Calculations on bis(ethylcyclopentadienyl)ruthenium adsorbed on a full inhibitor layer of acetylacetone (enol) (bound by Hacac → C5H7O2* + H*; 0.7 per nm²) on a-SiO2 (4.1 OH/nm²) (1.45 nm² surface unit cell, gas-phase pressure of 10 Pa) with transition-state theory on r2SCAN+rVV10 (remark: not checked against measurements; one patch of a glass that a learned potential made; the slab has a lower form; with estimated vibrations) yield a log10 of the equilibrium fractional coverage of the molecular (non-dissociated) precursor state at 250 °C, ignoring its reactions of -5.0. Calculations on tetrakis(dimethylamido)hafnium adsorbed on a full inhibitor layer of isopropanol (bound by iPrOH → C3H7O* + ½ H2; 4.0 per nm²) on clean W(110) (1.48 nm² surface unit cell, gas-phase pressure of 10 Pa) with transition-state theory on optB88-vdW//r2SCAN+rVV10 (remark: not checked against measurements; with estimated vibrations) yield a log10 of the equilibrium fractional coverage of the molecular (non-dissociated) precursor state at 250 °C, ignoring its reactions of -7.5. With transition-state theory on r2SCAN+rVV10, we obtain for HfCl4 adsorbed on a full inhibitor layer of pentanenitrile (bound by BuCN → C5H8N* + ½ H2; 2.5 per nm²), less one molecule per cell, on clean Ru(0001) (1.57 nm² surface unit cell, gas-phase pressure of 10 Pa) (remark: not checked against measurements; with estimated vibrations) a log10 of the equilibrium fractional coverage of the molecular (non-dissociated) precursor state at 250 °C, ignoring its reactions of 0.0. With transition-state theory on ωB97M-V//r2SCAN+rVV10, we obtain for (ethylcyclopentadienyl)(pyrrolyl)ruthenium adsorbed on a full inhibitor layer of acetylacetone (enol) (bound by Hacac + NH2* → C5H7O2* + NH3; 3.4 per nm²), less one molecule per cell, on a-Si3N4 slab terminated by NH2 (4.3 nm⁻²) and NH (4.3 nm⁻²) (1.16 nm² surface unit cell, gas-phase pressure of 10 Pa) (remark: not checked against measurements; one patch of a glass that a learned potential made; the slab has a lower form; with estimated vibrations) a log10 of the equilibrium fractional coverage of the molecular (non-dissociated) precursor state at 250 °C, ignoring its reactions of -5.2.